Calculated properties

Zr(SeO3)2 (P21/c), at 300 K | r2SCAN | frequency at 50% cumulative lattice thermal conductivity: 51 cm-1 | frequency at 90% cumulative lattice thermal conductivity: 277 cm-1
SrB5O7F3 (Cmc21), at 300 K | r2SCAN | frequency at 90% cumulative lattice thermal conductivity: 500 cm-1
A-site-ordered perovskite CaCu3Mn4O12, at 300 K | r²SCAN+U | frequency at 50% cumulative lattice thermal conductivity: 81 cm-1 | frequency at 90% cumulative lattice thermal conductivity: 239 cm-1
BaH2SiP4O14 (P-1), at 600 K | r2SCAN | frequency at 50% cumulative lattice thermal conductivity: 101 cm-1
Cs2Al2O(AsO4)2 (P-1), at 300 K | r2SCAN | frequency at 50% cumulative lattice thermal conductivity: 46 cm-1
Pd(SO4)2 (C2/m), at 600 K | r²SCAN+rVV10 | frequency at 50% cumulative lattice thermal conductivity: 81 cm-1
scheelite-type KTcO4 (I41/a), at 300 K | r2SCAN | frequency at 50% cumulative lattice thermal conductivity: 46 cm-1 | frequency at 90% cumulative lattice thermal conductivity: 368 cm-1
Cu3Mo2O9 (P-1), at 300 K | r2SCAN | frequency at 50% cumulative lattice thermal conductivity: 49 cm-1 | frequency at 90% cumulative lattice thermal conductivity: 254 cm-1
ZnMoO4 (P-1), at 300 K | r2SCAN | frequency at 90% cumulative lattice thermal conductivity: 180 cm-1
CuNiP2O7 (C2), at 300 K | r²SCAN+U | frequency at 50% cumulative lattice thermal conductivity: 173 cm-1
BiTiSbO6 (P312), at 300 K | r2SCAN | frequency at 50% cumulative lattice thermal conductivity: 103 cm-1 | frequency at 90% cumulative lattice thermal conductivity: 393 cm-1
ScNb3(PO4)6 (R3), at 300 K | r2SCAN | frequency at 90% cumulative lattice thermal conductivity: 255 cm-1
Ba(N3)Cl (P21/m), at 300 K | r2SCAN | frequency at 90% cumulative lattice thermal conductivity: 126 cm-1
AlNbO4 (I41md), at 300 K | r2SCAN | frequency at 50% cumulative lattice thermal conductivity: 105 cm-1 | frequency at 90% cumulative lattice thermal conductivity: 275 cm-1
α-GaPO4 (P3121), at 600 K | r2SCAN | frequency at 50% cumulative lattice thermal conductivity: 52 cm-1
Y3Sb5O12 (I-43m), at 300 K | r2SCAN | frequency at 90% cumulative lattice thermal conductivity: 139 cm-1
Ge3N4 (I-43d), at 300 K | r2SCAN | frequency at 50% cumulative lattice thermal conductivity: 95 cm-1 | frequency at 90% cumulative lattice thermal conductivity: 255 cm-1
Sr4Zr3TiO12 (P-1), at 300 K | r2SCAN | frequency at 50% cumulative lattice thermal conductivity: 131 cm-1 | frequency at 90% cumulative lattice thermal conductivity: 345 cm-1
Ba5B4O10F2 (C2/c), at 300 K | r2SCAN | frequency at 90% cumulative lattice thermal conductivity: 144 cm-1
Zn4B6O12S (I-43m), at 300 K | r2SCAN | frequency at 50% cumulative lattice thermal conductivity: 64 cm-1 | frequency at 90% cumulative lattice thermal conductivity: 141 cm-1
UO2(OH)2 (Cmce), at 300 K | r²SCAN+rVV10 | frequency at 90% cumulative lattice thermal conductivity: 185 cm-1
skutterudite IrP3 (Im-3), at 300 K | r2SCAN | frequency at 50% cumulative lattice thermal conductivity: 60 cm-1 | frequency at 90% cumulative lattice thermal conductivity: 132 cm-1
rhombohedral AgTaO3 (R3c), at 300 K | r2SCAN | frequency at 50% cumulative lattice thermal conductivity: 112 cm-1 | frequency at 90% cumulative lattice thermal conductivity: 327 cm-1
K2SrP2O6 (C2/m), at 300 K | r2SCAN | frequency at 50% cumulative lattice thermal conductivity: 72 cm-1
Ag3Ge5P6 (I-43m), at 300 K | r2SCAN | frequency at 50% cumulative lattice thermal conductivity: 43 cm-1 | frequency at 90% cumulative lattice thermal conductivity: 343 cm-1
Nd2Co(SO4)2(TeO3)2 (P-1), at 300 K | r²SCAN+U | frequency at 90% cumulative lattice thermal conductivity: 154 cm-1
CsZn2(BO3)Cl2 (R32), at 300 K | r2SCAN | frequency at 50% cumulative lattice thermal conductivity: 47 cm-1
Cu3GeO2(PO4)2 (P21/m), at 600 K | r2SCAN | frequency at 50% cumulative lattice thermal conductivity: 60 cm-1 | frequency at 90% cumulative lattice thermal conductivity: 240 cm-1
NbP4O12 (C2/c), at 600 K | r2SCAN | frequency at 50% cumulative lattice thermal conductivity: 56 cm-1 | frequency at 90% cumulative lattice thermal conductivity: 950 cm-1
Ba2CaPd3O6 (Fmmm), at 300 K | r2SCAN | frequency at 50% cumulative lattice thermal conductivity: 153 cm-1 | frequency at 90% cumulative lattice thermal conductivity: 259 cm-1
RbVO3 (Pbcm), at 300 K | r2SCAN | frequency at 50% cumulative lattice thermal conductivity: 199 cm-1
CaLaO(BO3) (Pnma), at 300 K | r2SCAN | frequency at 90% cumulative lattice thermal conductivity: 255 cm-1